Compound & Space group & Method & Remark & Result & measured \\
\hline
CaLaAgHgO4 & P2/c & HSE06 & - & calculated minimum direct band gap 3.91 eV; calculated band gap in the presence of spin-orbit coupling 3.70 eV & - \\
calcium hafnium oxide (CaHf4O9) & I-4 & HSE06 & - & calculated minimum direct band gap 6.06 eV; calculated band gap in the presence of spin-orbit coupling 5.93 eV & - \\
barium strontium titanium oxide (Ba2SrTi2O7) & I4mm & r2SCAN & - & calculated minimum direct band gap 2.41 eV & - \\
strontium indium ruthenium oxide (Sr2InRuO6) & R-3 & HSE06 & - & calculated minimum direct band gap 2.71 eV & - \\
PdIn14Ge6S28 & P-1 & r2SCANh & - & calculated minimum direct band gap 1.64 eV; D_calc 4.53 g/cm3; decomposition energy ΔEd (compound minus competing phases) 106 meV atom⁻¹ & - \\
yttrium copper antimonide (Y3Cu3Sb4) & I-43d & HSE06 & - & calculated minimum direct band gap 0.70 eV; calculated band gap in the presence of spin-orbit coupling 0.51 eV & - \\
Mg2MnO4 & P4122 & r2SCANh & - & calculated minimum direct band gap 4.04 eV; D_calc 3.93 g/cm3; decomposition energy ΔEd (compound minus competing phases) -11 meV atom⁻¹ & Mg2MnO4 (Fd-3m): density = 3630 kg/m³ \\
Sr6Mg2Sb2Te5 & P-3m1 & HSE06 & - & calculated minimum direct band gap 2.54 eV; calculated band gap in the presence of spin-orbit coupling 1.60 eV & - \\
ordered Hf0.5Ti0.5O2 & C2/c & HSE06 & - & calculated minimum direct band gap 4.91 eV; calculated band gap in the presence of spin-orbit coupling 4.82 eV & Hf0.5Ti0.5O2 (orthorhombic, Pbcn): optical gap = 3.42 eV (film, annealed, indirect allowed transition, XPS Hf:Ti 0.38:0.62, optical absorption) \\
SrLaTaO4F2 & P-1 & HSE06 & - & calculated minimum direct band gap 6.07 eV & - \\
calcium yttrium titanium oxide (Ca3Y2Ti3O12) & Ia-3d & HSE06 & - & calculated minimum direct band gap 5.67 eV & - \\
perovskite yttrium scandate & - & HSE06 & - & calculated minimum direct band gap 6.33 eV; calculated band gap in the presence of spin-orbit coupling 6.33 eV & YScO3 (phase not stated): band gap = 5.8 eV (film, co-sputtered on Ge) \\
CdZn2As2 & P42/nmc & HSE06 & - & calculated minimum direct band gap 0.76 eV; calculated band gap in the presence of spin-orbit coupling 0.67 eV & - \\
thallium neodymium tungsten oxide (Tl3Nd3WO12) & R3 & HSE06 & 4f levels left out & calculated minimum direct band gap 3.46 eV & - \\
ReCu3As2Se2 & Cmm2 & HSE06 & - & calculated minimum direct band gap 1.21 eV; calculated band gap in the presence of spin-orbit coupling 0.49 eV & - \\
AlTeI & Pnma & HSE06 & - & calculated minimum direct band gap 3.02 eV & - \\